Simulation summary

At the PBEsol on rescaled r²SCAN geometries level, a self-supporting film (orientation (010), thickness 3.09 nm) of TiSi₂ (Fddd) (45-atomic-layer slab, Si termination on both sides, each truncated 0.72 Å above the underlying Ti layer, current in the [101̄] direction at 300 K, axes chosen so that a < b < c) (remark: not checked against measurements) shows a ballistic conductance per width (Fermi level shifted by -0.2 eV) of 20.0 G₀/nm, a ballistic conductance per width (Fermi level shifted by -0.1 eV) of 20.1 G₀/nm, a ballistic conductance per width (Fermi level shifted by +0.1 eV) of 17.7 G₀/nm and a ballistic conductance per width (Fermi level shifted by +0.2 eV) of 16.4 G₀/nm.

At the HSE06 on r²SCAN geometries level, an O atom (bonded to 4 Ga; 2.93 Å from the defect) at an O vacancy (charge 0; the missing O was bonded to 3 Ga; nearest metals Ga at 1.2 Å, Ga at 1.7 Å, Ga at 2.6 Å, Ga at 3.1 Å and Ga at 3.1 Å) in Ga-Zn-O in the amorphous phase (Ga:Zn at. ratio 5:1) (remark: such values missed their lab check; a learned potential made the glass; includes a lasting rearrangement of the glass) shows a quadrupole coupling C_Q of ¹⁷O of 2.56 MHz.

According to DFT (r2SCAN), the MnP-type NiSi (011) twin boundary with Mg in place of Si (boundary loaded with 1.51 solute atoms per nm²) (remark: the solute's site lies off the boundary plane) has a shortest Mg-Ni distance of 2.44 Å, a shortest Mg-Si distance of 2.73 Å, a Bader charge of the Mg solute of 1.58 e and an expansion normal to the boundary, relative to the clean one of 0.05 Å.

According to PBEsol ΔSCF on r²SCAN geometries, substitutional La on the Zr site next to substitutional Al on the Zr site (La_Zr–Al_Zr) in monoclinic ZrO₂ (charge -2, atom: Zr with 7 O at 2.07 to 2.33 Å, 3.3 Å from the defect) (remark: such values missed their lab check, which had only other elements) has a core-level Zr 3d binding-energy shift (relative to the perfect crystal) of -0.65 eV.

At the HSE06 on r²SCAN geometries level, N on P's site at the P core of the 30° Shockley partial in BP (F-43m) (Burgers vector 1/6⟨112⟩, line along ⟨110⟩, glide plane (111), core structure: glide set, with its core atoms paired along the line, one defect per 12.8 Å of line) (remark: not checked against measurements) shows a most stable charge state (at the core, Fermi level at mid-gap) of -1 e and a most stable charge state (in the bulk, Fermi level at mid-gap) of 0.00 e.

According to r²SCAN+rVV10, the Ru monomer on Cu(100) with a quarter of the first-layer atoms replaced by W (remark: this method missed its lab check on metal adatoms; a lower site may have been missed; the adatom is metastable, as it's lower once it enters or rearranges the surface; the adatom is partly embedded, or the surface buckles under it; the added element's arrangement is assumed) has an adsorption energy from the free atom (negative if bound) of -6.396 eV.

At the ωB97X-D3(BJ) level, gaseous WO(CH3)2Cl2 shows a dipole moment of 2.01 D.

According to HSE06 on r²SCAN geometries, a Zn atom (neighbours O at 1.90, 1.95, 2.00 and 2.02 Å; nearest metal Zn at 3.06 Å; 2.7 Å from the defect) at an O vacancy (charge +2; the missing O was bonded to 1 In, 1 Ga and 1 Zn; nearest metals Zn at 2.7 Å, Zn at 2.7 Å, Ga at 2.8 Å, In at 3.1 Å and Ga at 3.6 Å) in non-crystalline In–Ga–Zn oxide with [In]:[Ga]:[Zn] = 2:1:2 (remark: such values missed their lab check; a learned potential made the glass; includes a lasting rearrangement of the glass; the sign means little, as η is near 1) has a quadrupole coupling C_Q of ⁶⁷Zn of 23.1 MHz and a field-gradient asymmetry η of 0.98.

According to r²SCAN+rVV10, monoclinic P21/c ZrO₂ with 6.25% cation-site La doping and 1.56% of O sites vacant for charge compensation (epitaxial constraint: polar phase (001), biaxial strain +3%, orientation of lowest energy for this phase, 1 SQS, Zr₃₀La₂O₆₃) (remark: not checked against measurements) has an energy relative to the polar Pca21 film of -64.1 meV per formula unit.

At the HSE06 ΔSCF on r²SCAN+rVV10 geometries level, an N atom (in a molecule with no bond to the surface; bonded to 3 C and Al) of intact adsorbed AlH3(NMe3) on α-cristobalite SiO₂(101) surface with 4.9 single silanol groups per nm² (areal coverage of 0.61 per square nanometer) (remark: not checked against measurements) shows a core-level N 1s binding-energy shift (relative to N bonded to 3 C and Al in gaseous AlH3(NMe3)) of 0.20 eV.

According to rev-vdW-DF2, Rh in place of one Ir atom 3.5 Å below the Si-terminated IrSi(011) surface (axes b < a < c) (remark: this method missed its lab check on pure metals) has a substitution energy (Rh taken from solid Rh, Ir returned to solid Ir) of -0.36 eV.

At the DD-PBE0 on HSE06 geometries level, substitutional Ti on the Si site next to substitutional O on the C site (Ti_Si–O_C) in 4H-SiC (4H polytype, charge -1, spin 1/2, on the hexagonal site of C and the quasi-cubic site of Si, about Cs symmetry, nucleus: C with 3 Si at 1.84 to 1.86 Å and 1 Ti at 2.30 Å, 2.3 Å from the atom with the most spin) shows an isotropic ¹³C hyperfine coupling a of -11.1 MHz, an axial ¹³C hyperfine coupling b (A∥ = a + 2b) of -0.55 MHz and a net spin on the atom (in its Voronoi cell) of 0.008 electrons.